Simulation summary

Formula	System	Theory	Remark	CTL (-1/-2) referenced to the valence band edge, cell volume changed hydrostatically by -1.5% [eV]	CTL (-1/-2) referenced to the valence band edge, cell volume changed hydrostatically by +1.5% [eV]	Ev-referenced -1/-2 charge-state transition energy at -2% biaxial strain in the (001) plane, most favourable orientation [eV]	Ev-referenced -1/-2 charge-state transition energy at +2% biaxial strain in the (001) plane, most favourable orientation [eV]	(-1/-2) charge transition level above the VBM at -1% strain under uniaxial stress along [110], most favorable defect orientation [eV]	(-1/-2) charge transition level above the VBM at +1% strain under uniaxial stress along [110], most favorable defect orientation [eV]
rock-salt magnesium oxide	Mg vacancy (VMg), in its lowest form at each charge	HSE	the supercell may bias an open shell's anisotropy; not checked against measurements	1.079	1.027	1.067	1.002	1.039	1.004